DFT results

We ran rev-vdW-DF2 on Cl on N's site beside Cl on N's site in free-standing monolayer h-BN (remark: the same atoms are lower as another defect; such values missed their lab check) and found that its acceptor level (0/−) above Ev is 3.81 eV and its (0/-1) charge transition level relative to the vacuum level is -2.17 eV.

When an O vacancy with added 2 F near the interface of amorphous Al2O3 on monolayer MoS2 (1.5 Å into the amorphous Al2O3 from interface 1) is calculated with r²SCAN+rVV10 (remark: one site in one model; includes a wider rearrangement of the stack; a lower structure may be missing; not checked against measurements), the binding energy (positive if bound) relative to 2 separate atoms of interstitial F 5.2 Å into the amorphous Al2O3 (Fermi level at the VBM of monolayer MoS2) is 0.73 eV, the binding energy (positive if bound) relative to 2 separate atoms of interstitial F 5.2 Å into the amorphous Al2O3 (Fermi level at mid-gap of monolayer MoS2) is 0.73 eV and the binding energy (positive if bound) relative to 2 separate atoms of interstitial F 5.2 Å into the amorphous Al2O3 (Fermi level at the CBM of monolayer MoS2) is 0.73 eV.

We ran DFT (r2SCAN) on N on O's site next to a vacancy of O in rutile GeO2 (P42/mnm) (charge -1, C1 symmetry, atom: the defect's N, with 3 Ge as neighbours) and found that its single-atom spring constant k_max along the stiffest direction with all other atoms clamped is 43.0 eV/Å², its on-site IFC (intermediate axis, other atoms fixed) is 31.3 eV/Å² and its on-site force constant along the softest direction (all other atoms fixed) is 6.55 eV/Å².

When gaseous Zr(OMe)4(OMe2)⁻ (doublet, in loosely held pieces, anion of: (dimethyl ether)tetramethoxozirconium) is calculated with ωB97X-D3(BJ), the closest Zr-O distance is 2.021 Å.

When the recoil ejection of SiF from the surface of α-cristobalite SiO2(101) at a coverage of 4.9 F/nm² (kick 25° from the outward normal at a random open azimuth to the group SiF as a whole, which has 3 Si-O bonds to the surface and whose Si lies 1.45 Å below the highest atom, 1.63 nm² cell at 0 K) is calculated with RPBE on r²SCAN geometries (remark: not checked against measurements), the energy required to fully detach neutral SiF without re-optimisation of either fragment is 14.74 eV.

When Al on Ga's site next to Cd on Ga's site in wurtzite GaN (P63mc) (charge 0, spin 1/2, about Cs symmetry, nucleus: Ga with 4 N at 1.94 to 1.95 Å, 3.52 Å from the atom with the most spin) is calculated with DD-PBE0 on HSE06 geometries, the ⁶⁹Ga quadrupole coupling constant is -1.74 MHz and the spin-up minus spin-down electron count in the atom's Voronoi cell is -0.002 electrons.

We ran RPBE//rev-vdW-DF2 on SiFCH3* → SiCH3* + F* on Si/Ti-terminated Ti5Si3(0001) (remark: the program warned about an electronic state; the barrier may be too low, as DFT didn't follow the whole path) and found that its energy barrier for the surface reaction from the adsorbed initial state is 0.13 eV.

We ran DFT (r2SCAN) on an O atom (bonded to 2 In and 1 Ga; to 2 In and 2 Ga without the defect; 3.14 Å from the defect) at an O vacancy (charge +2; the missing O was bonded to 1 In, 2 Ga and 1 Zn; nearest metals Zn at 2.4 Å, Ga at 2.5 Å, In at 2.8 Å, Ga at 2.9 Å and Ga at 3.5 Å) in amorphous indium gallium zinc oxide with an atomic ratio of In:Ga:Zn = 3:2:1 (remark: not checked against measurements; a learned potential made the glass; without the cell's charged background, about 0.2 eV higher per unit of positive charge; with the core hole its sign may differ) and found that its initial-state ΔBE(O 1s) vs. the O mean in the defect-free film is -0.01 eV and its ΔEB(O 1s, initial state) with respect to the same site in the defect-free cell is 0.19 eV.